First-principles data

At the r2SCAN on r2SCAN+rVV10 geometries level, a vacuum-separated Hf₀.₅Zr₀.₅O₂ (001) slab containing 6 cation layers and constructed from the monoclinic structure (space group P21/c) (alternate Hf and Zr planes, 2×1 cell, no passivation, 1 Ca for Hf and 1 V_O per 53 Å² of cell area, dopants in the innermost layers) (remark: not checked against measurements) shows an incorporation energy per Ca dopant from rocksalt CaO, with monoclinic HfO₂ as by-product of 1.114 eV per Ca.